Calculated properties

- trigonal NaIrS2 [P-3m1]: r2SCAN density 6.46 g/cm3, decomposition energy ΔEd (compound minus competing phases) -68 meV/atom, atomization energy per atom 4.39 eV/atom
- orthorhombic Mg4NiO5 [Fdd2]: r2SCAN+U density 4.13 g/cm3, decomposition energy ΔEd (compound minus competing phases) 77 meV/atom
- orthorhombic MgAl4As4Te [Pmn2_1]: r2SCAN+rVV10 density 3.80 g/cm3, decomposition energy ΔEd (compound minus competing phases) 43 meV/atom, atomization energy per atom 3.80 eV/atom
- monoclinic Ca3Sc4O9 [C2/m]: PBEsol density 3.86 g/cm3, decomposition energy ΔEd (compound minus competing phases) 27 meV/atom
- GaZr6N4 [Cmcm]: r2SCAN density 7.10 g/cm3, decomposition energy ΔEd (compound minus competing phases) 46 meV/atom, atomization energy per atom 6.66 eV/atom, total DOS at the Fermi energy 0.43 per eV per atom
- monoclinic Sc2Ga4O9 [C2/m]: r2SCAN density 5.00 g/cm3, decomposition energy ΔEd (compound minus competing phases) 12 meV/atom, atomization energy per atom 5.66 eV/atom
- CsGaSe2-mC64 [C2/c]: r2SCAN+rVV10 density 4.75 g/cm3, decomposition energy ΔEd (compound minus competing phases) -63 meV/atom, atomization energy per atom 3.49 eV/atom
- hexagonal NdCuGe [P6_3/mmc]: r2SCAN density 7.47 g/cm3, decomposition energy ΔEd (compound minus competing phases) -66 meV/atom, total DOS at the Fermi energy 0.31 per eV per atom
- rhombohedral Zn15Os(CO3)16 [R-3]: r2SCAN density 4.73 g/cm3, decomposition energy ΔEd (compound minus competing phases) 33 meV/atom, atomization energy per atom 5.12 eV/atom
- triclinic K16N16O16ClF31 [P1]: r2SCANh density 2.25 g/cm3, decomposition energy ΔEd (compound minus competing phases) 26 meV/atom
- tetragonal Au2InAlS4 [I-42m]: r2SCAN+rVV10 density 6.23 g/cm3, atomization energy per atom 3.80 eV/atom
- rhombohedral CsCe12O24 [R-3]: r2SCAN density 6.72 g/cm3, decomposition energy ΔEd (compound minus competing phases) 101 meV/atom, atomization energy per atom 6.68 eV/atom, total DOS at the Fermi energy 0.50 per eV per atom
- WO3 [R3c]: r2SCAN density 7.14 g/cm3, decomposition energy ΔEd (compound minus competing phases) 10 meV/atom, atomization energy per atom 6.43 eV/atom [observed: WO3 (P21/c): density 7.16 g/cm³ (specific gravity), cohesive energy 2439.8 kJ/mol (standard enthalpy of atomisation at 298 K)]
- Bi2ScZr4N4 [P-3m1]: r2SCAN density 8.13 g/cm3, decomposition energy ΔEd (compound minus competing phases) 56 meV/atom, atomization energy per atom 6.10 eV/atom, total DOS at the Fermi energy 0.35 per eV per atom
- triclinic NiPd15BeBi7 [P1]: r2SCAN density 12.14 g/cm3, atomization energy per atom 3.79 eV/atom, total DOS at the Fermi energy 0.40 per eV per atom
- CsY3Hf2Zr2N8 [R-3m]: r2SCAN+rVV10 density 7.79 g/cm3, decomposition energy ΔEd (compound minus competing phases) 26 meV/atom, atomization energy per atom 6.71 eV/atom, total DOS at the Fermi energy 0.14 per eV per atom
- orthorhombic KMoO3 [Cmcm]: r2SCAN density 4.90 g/cm3, decomposition energy ΔEd (compound minus competing phases) 35 meV/atom, atomization energy per atom 5.20 eV/atom, total DOS at the Fermi energy 0.21 per eV per atom
- AgZnAsO4 [P63]: r2SCAN density 5.27 g/cm3, decomposition energy ΔEd (compound minus competing phases) 18 meV/atom, atomization energy per atom 3.87 eV/atom
- monoclinic ZnSn3O7 [Cc]: r2SCAN density 6.88 g/cm3, atomization energy per atom 4.60 eV/atom
- trigonal PbNd6Ge2S14 [P3]: r2SCAN density 5.13 g/cm3, decomposition energy ΔEd (compound minus competing phases) 21 meV/atom
- rhombohedral Bi2S3 [R-3m]: r2SCAN+rVV10 density 6.52 g/cm3, decomposition energy ΔEd (compound minus competing phases) 33 meV/atom, atomization energy per atom 3.26 eV/atom [observed: Bi2S3 (Pnma): cohesive energy 1393.7 kJ/mol, or 2.8889 eV per atom (298 K, standard enthalpy of atomisation); Bi2S3 (orthorhombic, Pnma): density 6.78 g/cm³ (298 K)]
- niccolite (NiAs): PBEsol density 8.00 g/cm3, decomposition energy ΔEd (compound minus competing phases) 7 meV/atom, total DOS at the Fermi energy 0.55 per eV per atom [observed: density 7.57 g/cm³ (niccolite, 273 K)]
- HfSn3O8 [Cmmm]: r2SCAN density 7.49 g/cm3, decomposition energy ΔEd (compound minus competing phases) 27 meV/atom, atomization energy per atom 5.54 eV/atom
- hexagonal YRh2 [P6_3/mmc]: r2SCAN density 9.28 g/cm3, decomposition energy ΔEd (compound minus competing phases) 17 meV/atom, atomization energy per atom 5.76 eV/atom, total DOS at the Fermi energy 0.67 per eV per atom
- rhombohedral Sr7Nb2O12 [R-3]: MS2 density 5.05 g/cm3
- Ho2Hf2O7 [Fd-3m]: r2SCAN density 9.40 g/cm3, decomposition energy ΔEd (compound minus competing phases) 49 meV/atom
- trigonal Ba13Au14Bi14 [P-3]: r2SCAN density 8.93 g/cm3, decomposition energy ΔEd (compound minus competing phases) 24 meV/atom, atomization energy per atom 3.46 eV/atom, total DOS at the Fermi energy 0.17 per eV per atom
- CsTaNiAs2 [I-4m2]: r2SCAN+rVV10 density 7.15 g/cm3, atomization energy per atom 4.61 eV/atom, total DOS at the Fermi energy 0.172 per eV per atom
- orthorhombic HfGeSe3 [Pnma]: r2SCAN+rVV10 density 6.24 g/cm3, decomposition energy ΔEd (compound minus competing phases) 14 meV/atom, atomization energy per atom 4.78 eV/atom
- orthorhombic Ho2Ni2Pb [Cmmm]: r2SCAN density 10.73 g/cm3, decomposition energy ΔEd (compound minus competing phases) -3 meV/atom, total DOS at the Fermi energy 0.58 per eV per atom
- tetragonal LiCaMg4Cr4Si5O20(AsO4) [I-4c2]: r2SCAN+U density 3.90 g/cm3
- hexagonal HoNb4Se8 [P6_3/mmc]: r2SCAN+rVV10 density 6.56 g/cm3, decomposition energy ΔEd (compound minus competing phases) -6 meV/atom, total DOS at the Fermi energy 0.31 per eV per atom